First-principles data

revPBE0 gives ordered Rb₀.₅Na₀.₂₅K₀.₂₅H (No. 65) an elastic Debye temperature of 215.7 K.
DFT-PBEsol gives AgZn₂AlSe₄ (silver zinc aluminum selenide) (No. 121) an elastic Debye temperature of 249.2 K.